DFT results

* Ca5Ge3H (Fmmm, no. 69), substitutional Bi impurity at the Ge site (9-fold site), 1 out of 12: DFT (PBEsol) ΔE_sub -0.3 eV
* GeBi4Te7 (P-3m1, no. 164), substitutional Br impurity at the Te site (site 3 of 4), 1 out of 21: optB86b-vdW (remark: doubtful: it includes the strain energy of another functional's geometry) ΔE_sub -0.4 eV